Simulation summary

Within one-shot HSE06 on r²SCAN+rVV10 orbitals and geometries, a substrate-free ZrO<sub>2</sub> film with a thickness of 6 cation layers, cut parallel to the (111) plane of the polar Pca21 crystal (polar axis c, with 1 × (OH⁻ added on the positive face and H⁺ added on the negative face), doped with 1 Al for Zr and 1 interstitial H per 46 Å² cell, dopants in the outermost cation layer at the polarization's negative face) (remark: not checked against measurements; includes a lasting rearrangement of the host) is found to have a ΔE<sub>sol</sub>(Al) (corundum + H<sub>2</sub>O in, monoclinic ZrO<sub>2</sub> out) of -0.181 eV per Al.